Simulation summary

rev-vdW-DF2 run on (101)-oriented alpha-cristobalite SiO₂ with 4.9 Q3 Si-OH surface sites per nm², band of the Si-O stretch of O bonded to Mo and Si (mixed with the Mo-O stretch of O bonded to Mo and Si; one mode per cell) at the reacting site after the step O-Mo(NMe2)3* → O-MoH(NMe2)2* + MeN=CH2 (earlier: Mo(NMe2)4 binds at O-H and loses NMe2 as HNMe2), supercell cross-section 1.6 nm² (remark: the product may have lower forms) finished: mean length of the stretching bonds = 1.623 Å
rev-vdW-DF2 run on InGaZnO₄ (amorphous, surface OH: 6.9 nm⁻²), band of the O-H stretch of weakly hydrogen-bonded OH bonded to Ga and In (one mode per cell) at the reacting site after the step O-H* + SiH3(NiPr2) → O-SiH3* + HNiPr2, supercell cross-section 1.2 nm² (remark: one small patch, and a learned potential made the glass; the product may have lower forms) finished: mean length of the stretching bonds = 0.979 Å
r2SCAN+rVV10 run on β-Si₃N₄(0001) surface terminated with 6.0 OH and 6.0 NH per nm², band of the Si-O stretch of OH bonded to Si (mixed with the antisymmetric Si-N stretch of NH bonded to two Si; one mode per cell) at the reacting site after the step O-H* + HfCl4 → O-HfCl3* + HCl, supercell cross-section 1.5 nm² (remark: the product may have lower forms) finished: mean length of the stretching bonds = 1.635 Å, Cartesian force constant between the bond's two atoms (along the bond) = 25.7 eV/Å², share of the named motion in the band = 72 %
r2SCAN+rVV10 run on clean silicon (100) surface with p(2×2) dimer buckling, band of the Si-O stretch of O bonded to Mo and Si (one mode per cell) at the reacting site after the step MoO2Cl2 → MoO2Cl* + Cl*, supercell cross-section 1.2 nm² (remark: the product may have lower forms) finished: mean length of the stretching bonds = 1.676 Å, Cartesian force constant between the bond's two atoms (along the bond) = 18.5 eV/Å²
r2SCAN+rVV10 run on hydroxyl-covered (0001) face of alpha-Al₂O₃ with 15.3 bridged OH groups/nm², band of the Al-O stretch of OH bonded to two Al (4 modes per cell) at the reacting site after the step O-H* + MoOCl4 → O-MoOCl3* + HCl, supercell cross-section 1.4 nm² (remark: the product may have lower forms) finished: mean length of the stretching bonds = 1.798 Å, Cartesian force constant between the bond's two atoms (along the bond) = 12.0 eV/Å²
rev-vdW-DF2 run on (-111) facet of monoclinic HfO₂ hydroxylated to 2.3 terminal and 2.3 bridging OH sites per nm², band of the Ti-Cl stretch of Cl bonded to Ti (mixed with the antisymmetric Hf-O stretch of O bonded to three Hf and Ti; antisymmetric Hf-O stretch of OH bonded to two Hf; one mode per cell) at the reacting site after the step O-H* + TiCl4 → O-TiCl3* + HCl, supercell cross-section 1.3 nm² (remark: the product may have lower forms) finished: mean length of the stretching bonds = 2.241 Å